Computed values

With B2GP-PLYP-D3(BJ)//ωB97X-D3(BJ), we obtain for gaseous SeCl(NEtMe) (name: chloro(ethylmethylamido)selenium) (remark: not checked against measurements) a vertical ionization energy of 8.59 eV, an adiabatic electron affinity (the anion is in loosely held pieces) of 1.69 eV and an anion vertical detachment energy (the anion is in loosely held pieces) of 4.16 eV.